First-principles data

[HISS] silicon in place of carbon close to where SiO2 meets the polar surfaces of the 4H polytype of SiC, in 4H-SiC, 1.1 Å from Si-face SiO2/4H-SiC(0001) interface 1, site coordinated by 4 Si (remark: one site in one model; the same calculation in HSE06 missed its lab check): E_t − E_v (+2/+1), 4H-SiC = 0.10 eV, E_t − E_v (+1/0), 4H-SiC = 0.30 eV